Compound & Symmetry & Theory & Remark & E$_{form}$ [eV atom⁻¹] \\
\hline
ZrVRu$_2$ & Fm$\bar{3}$m & HSE & - & -0.5 \\
Sc$_2$HfN & Immm & rev-vdW-DF2 & - & -1.0 \\
Li$_3$ClI$_2$ & Imm2 & WC & - & -1.7 \\
ZnCdBr$_4$ & P222$_1$ & PET-MAD-S 1.6 (machine-learned potential) & - & -1.1 \\
Sr3AlPO3 & P63/mmc & r²SCAN & - & -2.4 \\
BaSrSbI & R3m & r²SCAN & - & -1.7 \\
BaAg$_2$Ga$_2$ & I4/mmm & PBEsol+D3(BJ) & - & -0.3 \\
Ba$_6$SrMg$_2$Ca$_3$ & Imm2 & DFT-LDA & doubtful: it includes the strain energy of another functional's geometry & 0.0 \\
Ta$_5$W & P4/mmm & SevenNet-l3i5 (machine-learned potential) & - & 0.0 \\
SnPtS$_4$ & P2/m & GGA-PBEsol & - & -0.2 \\
Mg$_2$NiSi & P6$_3$/mmc & DFT-LDA & - & -0.3 \\
Ti2ZnN & Cmcm & GGA-PBEsol & - & -1.2 \\
InBiO$_2$ & P6$_3$/mmc & rev-vdW-DF2 & - & -1.4 \\
Ti4AgC2Sb & P-6m2 & LAK & doubtful: it includes the strain energy of another functional's geometry & -0.5 \\
Co$_3$Si$_2$ & R$\bar{3}$m & RPA@PBEsol & doubtful: it includes the strain energy of another functional's geometry & -0.2 \\
InHBrI & R3m & rVV10 & - & -0.3 \\